K2CuTaSe4 (space group Fddd), (001) surface by r²SCAN => surface formation energy 0.11 J m-2